| formula | space group | case | theory | result | expt. |
|---|---|---|---|---|---|
| hafnium zirconate (001) surface | P-42<sub>1</sub>m | film thickness 12.9 Å | HSE06@PBE | electron affinity 1.4 eV | - |
| 2H-SnS2 | P-3m1 | - | PBE+D3(BJ) | enthalpy of formation -0.5 eV/atom | formation enthalpy -167 kJ/mol (298 K) |
| Cd<sub>3</sub>HgMgTe<sub>5</sub> | Cm | - | DFT-PBE | a-axis lattice constant 8.089 Å; cell parameter along the b axis 4.681 Å; cell parameter along the c axis 19.20 Å; D<sub>calc</sub> 5.537 g/cm^3; mean nearest-neighbor separation 2.852 Å; mean Mg–neighbor distance (4 nearest neighbors) 2.828 Å | - |
| MoO<sub>12</sub>W<sub>3</sub> | Cm | - | PET-OMat-S (machine-learned potential) | polycrystalline shear modulus in the Voigt-Reuss-Hill approximation 73.28 GPa; Hill Young's modulus E<sub>H</sub> 193.3 GPa; Poisson's ratio from the Hill-averaged bulk and shear moduli 0.319 | - |